DFT results

* NiIrO4 [Cmmm]: r2SCAN+U volume 10.4 Å³/atom
* RuSbTe4 [P63/mmc, #194]: r2SCAN+rVV10 volume 27.8 Å³/atom
* AgZn2InSe3S [P1, #1]: r2SCAN+rVV10 volume 23.9 Å³/atom
* MgCoCuSn [F-43m, #216]: r2SCAN volume 15.3 Å³/atom